DFT results

When Gd on Mo's site in 3R-MoS2 [R3m] is calculated with r2SCAN+rVV10, the non-4f unpaired-electron count for net charge -1 is 0.0, the non-4f unpaired-electron count for net charge -2 is 1 and the non-4f unpaired-electron count for net charge -3 is 0.0.